Computed values

formula, system, functional, remark, result
"amorphous multicomponent oxide with In, Ga and Zn cations in a mole ratio of 1:2:1", "Zn atom (bonded to 5 O; 2.80 Å from the defect) at interstitial H (charge +1; as a hydroxyl; nearest metals Ga at 2.4 Å, Ga at 2.8 Å, Ga at 2.8 Å, Zn at 2.8 Å and Ga at 2.9 Å)", r2SCAN, "such values missed their lab check; a learned potential made the glass; includes a lasting rearrangement of the glass; the sign means little, as η is near 1", QCC C_Q for Zn-67 7.3 MHz; asymmetry parameter of the nuclear quadrupole interaction 0.92
amorphous InZnO_x (In/Zn = 1/3), "Zn atom (bonded to 4 O at 1.96 to 2.15 Å), pristine structure from quench run 5", LAK on r2SCAN geometries, such values missed their lab check; a learned potential made the glass, QCC C_Q for Zn-67 22.1 MHz
"amorphous multicomponent oxide with In, Ga and Zn cations in a mole ratio of 2:1:3", "Zn atom (bonded to 4 O and 1 H; to 4 O without the defect; 1.89 Å from the defect) at interstitial H (charge -1; as H on metal; nearest metals Ga at 1.6 Å, Zn at 1.9 Å, Zn at 3.1 Å, In at 3.2 Å and In at 3.3 Å)", r2SCAN, such values missed their lab check; a learned potential made the glass; usually not the lowest form at this charge; includes a lasting rearrangement of the glass, QCC C_Q for Zn-67 13.1 MHz; asymmetry parameter of the nuclear quadrupole interaction 0.33
amorphous In-Zn oxide (In:Zn = 1:5), "Zn atom (bonded to 4 O; 3.90 Å from the defect) at interstitial H (charge -1; as a hydroxyl; nearest metals Zn at 2.3 Å, Zn at 2.5 Å, Zn at 2.5 Å, Zn at 2.5 Å and In at 2.8 Å)", LAK on r2SCAN geometries, "such values missed their lab check; a learned potential made the glass; it may ionize in a larger cell; metals trap two of the electrons, and in HSE06 such forms are almost never as stable as charge +1; includes a lasting rearrangement of the glass", QCC C_Q for Zn-67 15.7 MHz
amorphous GaZnO_x (Ga/Zn = 1/5), "Zn atom (bonded to 4 O at 1.93 to 2.14 Å), pristine structure from quench run 5", r2SCAN with semicore states, such values missed their lab check; a learned potential made the glass, QCC C_Q for Zn-67 22.6 MHz
amorphous InGaZnO4 (cooled at 3 K/ps), "Zn atom (bonded to 4 O; 2.67 Å from the defect) at an O vacancy with one H 4.4 Å away (charge +1; as H on metal; the missing O was bonded to 2 Ga and 1 Zn; the metals nearest to the vacant site are Ga at 1.8 Å, Ga at 2.0 Å, Zn at 2.7 Å, Zn at 2.9 Å and Zn at 3.2 Å)", LAK on r2SCAN geometries, such values missed their lab check; a learned potential made the glass, QCC C_Q for Zn-67 31.6 MHz
amorphous In-Ga-Zn oxide (In:Ga:Zn = 5:1:3), "Zn atom (bonded to 4 O at 1.89 to 2.12 Å), defect-free, quenched sample 5", LAK on r2SCAN geometries, "such values missed their lab check; a learned potential made the glass; the sign means little, as η is near 1", QCC C_Q for Zn-67 23.2 MHz
amorphous GaZnO_x (Ga/Zn = 5/1), "Zn atom (bonded to 4 O; to 6 O without the defect; 2.51 Å from the defect) at an O vacancy (charge +2; the missing O was bonded to 2 Ga and 2 Zn; nearest metals Ga at 2.2 Å, Ga at 2.4 Å, Zn at 2.5 Å, Zn at 2.8 Å and Ga at 3.4 Å)", HSE06 on r2SCAN geometries, such values missed their lab check; a learned potential made the glass, QCC C_Q for Zn-67 -30.5 MHz